Computed values

Q: What does DFT (r2SCAN) give for AgCrO$_{4}$ [P2$_{1}$/c, no. 14]?
A: The average Bader volume per Ag atom is 18.2 Å^3, the average Bader volume per Cr atom is 7.2 Å^3 and the average Bader volume per O atom is 14.6 Å^3.

Task: estimate the DFT (r2SCAN) result for the 119Sn Mössbauer spectrum of Pd12Cu6Sn [R-3].
Answer: Sn isomer shift relative to CaSnO$_{3}$ or SnO$_{2}$ 1.38 mm/s, Mössbauer quadrupole splitting of tin -0.05 mm/s, main component V$_{zz}$ of the EFG tensor at Sn 0.60 ×10²¹ V/m² and quadrupole asymmetry parameter for tin 0.00

Q: What does DFT (r2SCAN) give for Tl$_{3}$Y(BO$_{3}$)$_{2}$ [P$\bar{3}$m1, no. 164]?
A: The calculated minimum direct band gap with spin-orbit coupling is 2.70 eV.

Q: What does DFT (r2SCAN) give for Na4AgPd3O8 [C2/m]?
A: The average Bader volume per Na atom is 8.0 Å^3, the average Bader volume per Ag atom is 16.9 Å^3, the average Bader volume per Pd atom is 13.2 Å^3 and the average Bader volume per O atom is 12.8 Å^3.

Q: What does DFT (r2SCAN) give for GeP$_{3}$ [R$\bar{3}$m, no. 166]?
A: The CIELAB lightness is 69, the redness (a*) is 0.00, the CIELAB b* is -6 and the chroma C* is 6.

Task: estimate the r2SCAN+U result for HgCrMoF6 [P-31c].
Answer: number of electrons in occupied 5d states per Hg atom 10, normalized first moment of the occupied Hg 5d projected density of states about the VBM -3.48 eV, number of electrons in occupied 3d states per Cr atom 3.9, normalized first moment of the occupied Cr 3d projected density of states about the VBM -3.76 eV, number of electrons in occupied 4d states per Mo atom 3.8 and normalized first moment of the occupied Mo 4d projected density of states about the VBM -3.42 eV

Q: What does r2SCAN+rVV10 give for NaTl3In2Cl6 [C2/m]?
A: The shortest Na–Cl bond length is 2.74 Å, the shortest Tl–Cl bond length is 2.98 Å and the shortest In–Cl bond length is 3.00 Å.

Task: estimate the r2SCAN+rVV10 result for KCeGeS$_{4}$ [P2$_{1}$, no. 4].
Answer: magnetization 0.064 T

Q: What does r2SCAN+rVV10 give for Y$_{6}$Bi$_{5}$Se [C2/m, no. 12]?
A: The average Bader volume per Y atom is 17.3 Å^3, the average Bader volume per Bi atom is 43.9 Å^3 and the average Bader volume per Se atom is 35.7 Å^3.

Task: estimate the DFT (r2SCAN) result for TiVAu [P4/nmm, no. 129].
Answer: abs. cross section per particle volume (small sphere in water, 400–700 nm) 9.3 μm²/μm³ and abs. cross section per particle volume (small sphere in water, 700–1350 nm) 3.6 μm²/μm³

Q: What does DFT (r2SCAN) give for Hf$_{3}$FeAl$_{3}$Si$_{2}$ [P$\bar{6}$2m, no. 189]?
A: The formation enthalpy is -0.6 eV atom⁻¹.

Task: estimate the r2SCAN+rVV10 result for LuHCl [R$\bar{3}$m, no. 166] (remark: metallic, and in good metals electrons carry most of the heat).
Answer: electronic part of the thermal conductivity (WF law, r2SCAN, 300 K) 7.8 W/mK, bulk modulus divided by modulus of rigidity 1.88, longitudinal elastic wave velocity (v$_{l}$) 3.14 km s⁻¹, transverse elastic wave velocity v$_{t}$ 1.75 km s⁻¹, average sound velocity 1.95 km s⁻¹, θ$_{Debye}$ 227 K and minimum lattice contribution to the thermal conductivity 0.56 W/mK

Q: What does DFT (r2SCAN) give for BaAu$_{2}$Ga$_{5}$ [C2/m, no. 12]?
A: The shortest Au–Ga bond length is 2.51 Å and the shortest Ba–Ga bond length is 3.43 Å.

Q: What does DFT (r2SCAN) give for Pd$_{5}$Pt [Cmmm, no. 65]?
A: The second-order elastic constant C$_{44}$ is 82.5 GPa, the second-order elastic constant C$_{55}$ is 84.2 GPa and the second-order elastic constant C$_{66}$ is 81.3 GPa.

Task: estimate the DFT (r2SCAN) result for NaCaP$_{3}$O$_{9}$ [P$\bar{1}$, no. 2].
Answer: second-order elastic constant C$_{11}$ 171 GPa, second-order elastic constant C$_{12}$ 32.3 GPa, second-order elastic constant C$_{13}$ 35.8 GPa, second-order elastic constant C$_{22}$ 101 GPa, second-order elastic constant C$_{23}$ 33.5 GPa and second-order elastic constant C$_{33}$ 87.0 GPa

Q: What does hybrid DFT (HSE06) give for cubic HfV$_{2}$O$_{7}$ [Pa$\bar{3}$, no. 205]?
A: The calculated band gap E$_{g}$ is 4.1 eV.